First-principles data

- AgZnVO4(100) surface (I-4), 5.1 Å thick: HISS computed VBM–CBM gap 4.7 eV